Q: What does DFT-HSE06 give for Nb substituting for Ta in TaTcIrAl (F-43m) (25% Nb)?
A: The average DOS within approximately ±0.4 eV of the Fermi level is 0.018 states/eV per atom.

Task: estimate the DFT-r2SCAN result for the (100) surface of α-Sr2VO4 (I4/mmm) (9.4 Å film).
Answer: vacuum work function 2.62 eV